DFT results

Crystal & Space group & Method & Remark & Density of states within about 0.2 eV of the Fermi energy [states/eV per atom] & Mean carrier speed at the Fermi energy [10⁵ m/s] \\
\hline
Cr2O & P-3m1 & HISS & not the ground state; doubtful & 0.411 & 6.268 \\